Simulation summary

Compound; Symmetry; System; Method; Volume [Å³ per atom]
Al2P3; C2/m, no. 12; -; PBEsol; 18.9
In4YSc3N8; P3m1; -2% biaxial strain in the (11-20) plane; PBEsol; 14.9